V_N near the Al$_2$O$_3$/Al$_{0.25}$Ga$_{0.75}$N(0001) interface (Al$_{0.25}$Ga$_{0.75}$N (000$\bar{1}$) N-face against Al$_2$O$_3$, interface 2, 6.1 Å into Al$_{0.25}$Ga$_{0.75}$N, site bonded to 1 Al + 3 Ga) was studied in HSE06 (remark: one site in one model; a metastable level; this method missed its lab check), where its thermodynamic charge transition level ε(+3/+2) referenced to the Al$_{0.25}$Ga$_{0.75}$N valence band maximum equals 0.79 eV, its depth of the (+3/+2) level below the Al$_{0.25}$Ga$_{0.75}$N conduction band minimum equals 2.93 eV, its Fermi level above the amorphous Al$_2$O$_3$ VBM at which charge states +3 and +2 have equal formation energy equals 1.84 eV, its energy from the +3/+2 transition level up to the amorphous Al$_2$O$_3$ CBM equals 3.60 eV, its thermodynamic charge transition level ε(+2/+1) referenced to the Al$_{0.25}$Ga$_{0.75}$N valence band maximum equals 0.59 eV and its depth of the (+2/+1) level below the Al$_{0.25}$Ga$_{0.75}$N conduction band minimum equals 3.12 eV.

V_Ga near the Si$_3$N$_4$/Al$_{0.25}$Ga$_{0.75}$N interface on the polar faces of Al$_{0.25}$Ga$_{0.75}$N (0.7 Å from interface 1 toward the Al$_{0.25}$Ga$_{0.75}$N bulk, metal-polar (0001) Al$_{0.25}$Ga$_{0.75}$N/Si$_3$N$_4$ boundary, bonds to 4 N) was studied in TASK (remark: one site in one model; the same calculation in HSE06 missed its lab check), where its thermodynamic charge transition level ε(-1/-2) referenced to the Al$_{0.25}$Ga$_{0.75}$N valence band maximum equals 1.80 eV and its thermodynamic charge transition level ε(-2/-3) referenced to the Al$_{0.25}$Ga$_{0.75}$N valence band maximum equals 2.35 eV.

substitutional Al on the Si site near the interface of SiO$_2$ on the polar faces of Al$_{0.25}$Ga$_{0.75}$N (SiO$_2$/Al$_{0.25}$Ga$_{0.75}$N interface #2 (N-polar, (000$\bar{1}$)), 1.3 Å on the amorphous SiO$_2$ side, bonded to 1N+3O) was studied in TASK (remark: one site in one model; one charge is only metastable; involves a charge at which the stack's own anions bond to each other; the same calculation in HSE06 missed its lab check), where its thermodynamic charge transition level ε(+1/0) referenced to the Al$_{0.25}$Ga$_{0.75}$N valence band maximum equals -0.28 eV.